compound & symmetry & system & theory & remark & result \\
\hline
monoclinic ordered Mo$_{0.25}$W$_{0.75}$Te$_2$ & Pm & Vac$_{\mathrm{Te}}^{0}$ (site 4 of 8), vs. pure elements, 24 atoms/cell & r2SCAN+rVV10 & doubtful: it includes the strain energy of another functional's geometry & defect formation enthalpy ΔH$_f$ 2.90 eV \\
MgZnAl4O8 & F-43m & - & MACE-MPA-0 (machine-learned potential) & - & polycrystalline shear wave velocity 4.992 km/s; Debye temperature from elastic constants 775.5 K \\
orthorhombic NiCoIrSi$_6$ & Imm2 & - & GGA-PBEsol & - & average distance between Ir and its 8 nearest neighbours 2.445 Å \\
trigonal RhCo$_2$ & P$\bar{3}$m1 & - & PET-OMat-S (machine-learned potential) & - & Hill-averaged shear modulus G$_H$ 104.6 GPa; E$_{Hill}$ 264.8 GPa; stiffness matrix element C11 359.9 GPa; stiffness matrix element C12 114.1 GPa; stiffness matrix element C13 92.84 GPa; stiffness matrix element C33 374.5 GPa \\